Simulation summary

We ran r2SCAN meta-GGA on Ni4AlSi2 (nickel aluminum silicide) (space group P21/m, no. 11) and found that its mean atoms-in-molecules (AIM) charge on Ni is -0.70 e, its mean atoms-in-molecules (AIM) charge on Al is 1.95 e and its mean atoms-in-molecules (AIM) charge on Si is 0.42 e. We ran r2SCAN meta-GGA on V3Ga2N (vanadium gallium nitride) (space group P4132, no. 213) and found that its mean atoms-in-molecules (AIM) charge on V is 0.96 e, its mean atoms-in-molecules (AIM) charge on Ga is -0.59 e and its mean atoms-in-molecules (AIM) charge on N is -1.70 e. When SrIrPdSi2 (strontium iridium palladium silicide) (space group I-4m2, no. 119) is calculated with r2SCAN meta-GGA, the mean atoms-in-molecules (AIM) charge on Sr is 1.39 e, the mean atoms-in-molecules (AIM) charge on Ir is -1.46 e, the mean atoms-in-molecules (AIM) charge on Pd is -0.71 e and the mean atoms-in-molecules (AIM) charge on Si is 0.40 e. We ran r2SCAN meta-GGA on the Ta-Tc-Os compound Ta5Tc4Os (space group P4/mmm, no. 123) and found that its mean atoms-in-molecules (AIM) charge on Ta is 1.13 e, its mean atoms-in-molecules (AIM) charge on Tc is -1.04 e and its mean atoms-in-molecules (AIM) charge on Os is -1.50 e.